Simulation summary

r2SCAN+U run on Co5F14 (P-1) finished: density = 4.09 g/cm³, energy above competing phases = 20 meV/atom